First-principles data

FeTaP2I2 (P-6m2, #187)
functional: PBE+D3(BJ)
net spin moment: 0.2 μB per atom

K2TiCl6 (potassium hexachlorotitanate(IV)) (Fm-3m, #225), using the Rb2TiCl6 cell parameters
functional: PBE
average nearest-neighbor distance: 2.643 Å
mean distance d_avg of the 12 nearest atoms from the K site: 3.622 Å

BAl2As2Sb (Cm, #8)
functional: MACE-MPA-0+D3(BJ) (machine-learned potential)
formation energy: 0.0 eV atom⁻¹

Cr2W3N5 (P-6m2, #187)
functional: PBE
volume: 10 Å³/atom

MoTe2 (molybdenum(IV) telluride), isolated sheet
functional: PW91
remark: without LO-TO splitting
maximum zone-center phonon frequency (no LO-TO splitting): 284 1/cm

KCl (muriate of potash)
functional: PBEsol+SOC
theoretical energy gap: 5.0 eV
experiment: band gap 8.5 eV (NaCl structure, approximate value)

HfSnNO (R3m, #160)
functional: PBEsol
ρ_calc: 8.680 g/cm³
average nearest-neighbor distance: 2.259 Å
unit-cell edge length a: 3.204 Å
unit-cell edge length c: 21.12 Å
mean distance d_avg of the 6 nearest atoms from the Sn site: 2.934 Å

HfSiC2 (P63mc, #186), +1.6% (0001) biaxial strain
functional: r2SCAN
relative permittivity εr (electronic contribution, averaged over directions): 10.60